Calculations on W4SnS3Se7 (P3m1, #156) with DFT (LDA) yield a heat of formation of -0.34 eV/atom. Calculations on NbPd2 (Immm) (-3% biaxial strain in the (100) plane) with DFT (r2SCAN) yield a unit-cell parameter a of 2.942 Å, a b-axis length of 3.811 Å, a cell parameter along the c axis of 8.162 Å, a volumetric mass density of 11.10 g/cc, an avg. NN distance rNN of 2.720 Å and a distance from niobium to the closest atom in its first coordination shell of 2.721 Å. With PBEsol+DMFT, we obtain for AlNi2Mg (P4/mmm, #123) a calculated energy band gap of 0.00 eV. Calculations on ordered Zr0.5Ti1.5N (Imma, #74) with DFT-PBEsol (remark: without LO-TO splitting) yield a highest Γ-point phonon frequency of 637 cm⁻¹. Calculations on ZrHfWO6 (P312, #149) with DFT (r2SCAN) yield a compression modulus of 227 GPa. With DFT (r2SCAN), we obtain for Ti3CN2 (I4/mmm, #139) a heat of formation of -1.70 eV/atom. Calculations on Ba3Lu4O9 (R32) (+2% biaxial strain in the (0001) plane, other dimensions held) with DFT (r2SCAN) (remark: without LO-TO splitting) yield a highest Γ-point phonon frequency of 657 cm⁻¹. With HISS, we obtain for Ti3N4 (R-3m) a calculated Eg (direct) of 0.971 eV. Calculations on Mo5Ta (Cmmm, #65) with DFT (r2SCAN) yield a volumetric mass density of 11.45 g/cc, an avg. NN distance rNN of 2.735 Å, a unit-cell parameter a of 4.487 Å, a b-axis length of 9.536 Å, a cell parameter along the c axis of 4.480 Å and a mean distance between the molybdenum site and the 8 closest atoms of 2.746 Å. Calculations on purple gold (Al2Au) with SOGGA (remark: without LO-TO splitting) yield a highest Γ-point phonon frequency of 272 cm⁻¹. With r²SCAN+D3(BJ)-ATM, we obtain for ZnBe2MgSeS3 (Cm, #8) a reciprocal of the direction-averaged inverse hole effective mass of 0.509 m_e, a maximum zone-centre phonon frequency ω_max of the modelled cell of 551.6 cm⁻¹ and a ΔE_mix vs. P-42m MgBe2ZnSe4 and P-42m MgBe2ZnS4 of 8.236 meV per atom. Calculations on η-AuSn4 (Ccce) (+3% uniaxial strain along [100]) with hybrid DFT (HSE06) yield an electronic DOS in a window of about ±0.2 eV centered on the Fermi energy of 0.411 states/eV per atom and a uniaxial stress (tension positive) of 2.141 GPa. Calculations on LiNa3Cs4Se4 (I-42m, #121) with DFT-PBEsol yield a reciprocal of the direction-averaged inverse hole effective mass of 1.026 m_e, a shear modulus (VRH average) of 10.20 GPa, a Hill Young's modulus EH of 26.17 GPa, a maximum zone-centre phonon frequency ω_max of the modelled cell of 256.6 cm⁻¹, a ΔE_mix vs. P4/nmm CsNaSe and P4/nmm CsLiSe of 10.12 meV per atom and a Voigt-Reuss-Hill Poisson ratio ν_VRH of 0.283. With DFT (r2SCAN), we obtain for Al2GaScN4 (P3m1, #156) an effective mass of electrons of 0.96 m_e. With DFT (LDA), we obtain for Ag2Zn2Ca (I4/mmm, #139) an electronic DOS in a window of about ±0.2 eV centered on the Fermi energy of 0.442 states/eV per atom. With PET-OMAD-S (machine-learned potential), we obtain for PbTlTeCl (R3m, #160) (remark: without LO-TO splitting) a highest Γ-point phonon frequency of 130 cm⁻¹.